We ran hybrid DFT (HSE06) on a regular Hf atom (as a self-trapping site) near the interface of HfO2/SiO2 on Si(001) (0.7 Å into the amorphous SiO2 from interface 2, the first interface of SiO2 with HfO2, at a site bonded to 5 O) (remark: one site in one model; shallow levels aren't counted) and found that its stable charge state throughout the Si band gap is 0.00 e.
When P_Si near the SiO2/Si(001) interface (Si side of interface 1, d = 7.8 Å) is calculated with HISS (remark: one site in one model; shallow levels aren't counted), the stable charge state throughout the Si band gap is 1 e.
When O interstitial near the Si2N2O–Si(001) interface (d = 0.6 Å into Si from interface 2, 2-fold Si coordination for q = 0, 2-fold for q = -2) is calculated with HISS (remark: one site in one model; shallow levels aren't counted; the defect moves or rebonds away from this site), the stable charge state throughout the Si band gap is 0.00 e.